Simulation summary

Ti3Ge [I-4], (310) surface
functional: DFT-r2SCAN
γ_surf: 1.91 J/m2

CaTi2N3 [P-3m1]
functional: the RPA on formation and cohesion (on r2SCAN's orbitals)
remark: from hcp Ti
RPA formation energy: -1.54 eV/atom

cubic perovskite BaThO3
functional: DFT-r2SCAN
crystal density: 7.24 g/cm³
decomposition energy (negative if stable): 110 meV atom⁻¹
cohesive energy of the solid: 6.83 eV/atom
experiment: density = 7.63 g/cm³ (cubic perovskite, theoretical density)

double perovskite Ba2LuNbO6
functional: DFT-HSE06
magnetic moment: 0.00 Bohr magnetons per atom

Zr6Cu16Al7 [Fm-3m]
functional: DFT-r2SCAN
E_form: -0.39 eV/atom

RbTl3(IO3)6 [P-1], (100) surface
functional: DFT-r2SCAN
γ_surf: 0.31 J/m2

pyrochlore Y2Ge2O7 [Fd-3m]
functional: DFT-r2SCAN
crystal density: 5.93 g/cm³
decomposition energy (negative if stable): -48 meV atom⁻¹
cohesive energy of the solid: 6.12 eV/atom

Ba2Cu2HfSe5 [C2/m]
functional: DFT-HSE06
computed bandgap energy: 0.75 eV